Calculated properties

Within PET-OMat-S (machine-learned potential), monoclinic W-Mo-Al-Co compound W$_2$MoAl$_7$Co [Cm] is found to have a V/N of 14.7 Å³/atom.